First-principles data

an As dangling bond (backed by two Ga) near the interface of Al2O3 on As-terminated GaAs(001), 0.7 Å into the GaAs from interface 1, the upper As-terminated (001) face of GaAs against Al2O3, total charge 0, reaction: among the atoms of As-H + HF, a step that breaks As-H and F-H and forms As-As and H-H by HISS (remark: one path at one site in one model; the start was held apart, and is no minimum; not checked against measurements) -> reaction energy ΔEr (EFS − EIS) -1.41 eV
near-interface V_O for SiO2 on the polar c-plane faces of 4H-SiC, 0.4 Å into the amorphous SiO2 from interface 2, the C face, (000-1), of 4H-SiC against SiO2, total charge 0, reaction: Si-C + NH3 → Si-NH2 + H-C by RPBE (remark: one path at one site in one model; an end point may not be fully relaxed; not checked against measurements) -> reaction energy ΔEr (EFS − EIS) -0.75 eV